Computed values

Si3N4 (space group P63/m), β-Si3N4-type structure, in tension along [10-10], other stresses relaxed | PBEsol | σ_true at 1% tensile strain: 3.16 GPa | σ_true at 2.5% tensile strain: 8.02 GPa | σ_true at 5% tensile strain: 16.3 GPa | σ_true at 7.5% tensile strain: 24.5 GPa | σ_true at 10% tensile strain: 32.7 GPa | σ_true at 12.5% tensile strain: 40.3 GPa
NiAl (space group Pm-3m), under a constant hydrostatic tension of 2 GPa, in tension along [111], other stresses relaxed, stress and strain counted from the hydrostatic state | PBEsol (remark: past the first instability in r2SCAN) | σ_true at 27.5% tensile strain: 21.9 GPa | σ_true at 30% tensile strain: 21.6 GPa
CoSi2 (space group Fm-3m), fluorite-type structure, in uniaxial strain normal to (100), lateral lattice held | r²SCAN (remark: run without spin, though a magnetic state lies lower at the highest stress; past the first instability in r2SCAN) | σ_true at 45% tensile strain: 37.2 GPa | σ_true at 48% tensile strain: 37.4 GPa | σ_true at 51% tensile strain: 37.4 GPa | σ_true at 54% tensile strain: 37.2 GPa | σ_true at 57% tensile strain: 37.0 GPa | σ_true at 60% tensile strain: 36.5 GPa
AlN (space group P63mc), ordered alloy formed by replacing 1 out of every 8 N atoms with P, wurtzite structure, neutral Al8N7P cell of symmetry P3m1, in tension along [0001], other stresses relaxed | RPBE | σ_true at 11.2% tensile strain: 25.1 GPa | σ_true at 11.6% tensile strain: 25.1 GPa
InP (space group F-43m), under a constant hydrostatic pressure of 8 GPa, in tension along [100], other stresses relaxed, stress and strain counted from the hydrostatic state | RPBE | σ_true at 15% tensile strain: 10.8 GPa | σ_true at 17.5% tensile strain: 13.0 GPa
LiTaO3 (space group R3c), LiNbO3-type structure, in uniaxial strain normal to (10-10), lateral lattice held | PBEsol | σ_true at 1.2% tensile strain: 2.71 GPa | σ_true at 3% tensile strain: 6.29 GPa | σ_true at 6% tensile strain: 10.8 GPa | σ_true at 7.5% tensile strain: 12.3 GPa | σ_true at 8.2% tensile strain: 12.6 GPa | σ_true at 9% tensile strain: 12.5 GPa
BaTiO3 (space group P4mm), tetragonal perovskite structure, in tension along [110], other stresses relaxed | RPBE (remark: in r2SCAN the structure is unstable, or nearly so, even before it's strained) | σ_true at 45% tensile strain: 41.6 GPa | σ_true at 47.5% tensile strain: 41.4 GPa | σ_true at 50% tensile strain: 41.2 GPa | σ_true at 52.5% tensile strain: 40.8 GPa
Al (space group Fm-3m), in tension along [111], other stresses relaxed | r²SCAN (remark: past the first instability in r2SCAN) | σ_true at 17.5% tensile strain: 11.8 GPa | σ_true at 20% tensile strain: 12.2 GPa | σ_true at 22.5% tensile strain: 12.4 GPa | σ_true at 25% tensile strain: 12.3 GPa | σ_true at 27.5% tensile strain: 12.2 GPa | σ_true at 30% tensile strain: 11.9 GPa
TaN (space group P-6m2), WC-type structure, under a constant hydrostatic pressure of 8 GPa, in tension along [2-1-10], other stresses relaxed, stress and strain counted from the hydrostatic state | r²SCAN | σ_true at 15% tensile strain: 61.9 GPa | σ_true at 17.5% tensile strain: 66.5 GPa | σ_true at 20% tensile strain: 69.7 GPa | σ_true at 22.5% tensile strain: 70.9 GPa | σ_true at 25% tensile strain: 70.8 GPa | σ_true at 26.2% tensile strain: 70.5 GPa
Si (space group Fd-3m), ordered alloy formed by replacing 1 out of every 32 Si atoms with Ge, neutral Si31Ge cell of symmetry I-43m, in tension along [111], other stresses relaxed | PBEsol | σ_true at 15% tensile strain: 19.4 GPa | σ_true at 17.5% tensile strain: 20.0 GPa | σ_true at 20% tensile strain: 20.0 GPa | σ_true at 22.5% tensile strain: 19.5 GPa
GaN (space group P63mc), wurtzite structure, under a constant hydrostatic tension of 2 GPa, in tension along [2-1-10], other stresses relaxed, stress and strain counted from the hydrostatic state | r²SCAN | σ_true at 30% tensile strain: 37.3 GPa
Ta (space group Im-3m), in uniaxial strain normal to (111), lateral lattice held | RPBE (remark: past the first instability in r2SCAN) | σ_true at 45% tensile strain: 32.9 GPa | σ_true at 48% tensile strain: 32.7 GPa | σ_true at 51% tensile strain: 32.4 GPa | σ_true at 54% tensile strain: 32.0 GPa
Ga2O3 (space group C2/m), β-gallia-type structure, axes b < c < a, β = 104°, in uniaxial strain normal to (001), lateral lattice held | r²SCAN (remark: past the first instability in r2SCAN) | σ_true at 10.5% tensile strain: 29.2 GPa | σ_true at 11.2% tensile strain: 29.7 GPa | σ_true at 11.6% tensile strain: 29.5 GPa | σ_true at 12% tensile strain: 19.7 GPa
W (space group Im-3m), under a constant hydrostatic pressure of 4 GPa, in tension along [100], other stresses relaxed, stress and strain counted from the hydrostatic state | PBEsol | σ_true at 13.6% tensile strain: 30.9 GPa | σ_true at 15% tensile strain: 30.6 GPa | σ_true at 17.5% tensile strain: 28.9 GPa
C (space group P63/mmc), graphitic structure, in tension along [0001], other stresses relaxed | rev-vdW-DF2 | σ_true at 1% tensile strain: 0.37 GPa | σ_true at 2.5% tensile strain: 0.82 GPa | σ_true at 5% tensile strain: 1.40 GPa | σ_true at 7.5% tensile strain: 1.79 GPa | σ_true at 10% tensile strain: 2.03 GPa | σ_true at 12.5% tensile strain: 2.16 GPa
SiC (space group F-43m), in tension along [110], other stresses relaxed | RPBE | σ_true at 1% tensile strain: 4.31 GPa | σ_true at 2.5% tensile strain: 10.3 GPa | σ_true at 5% tensile strain: 19.3 GPa | σ_true at 7.5% tensile strain: 26.9 GPa | σ_true at 10% tensile strain: 33.3 GPa | σ_true at 12.5% tensile strain: 38.5 GPa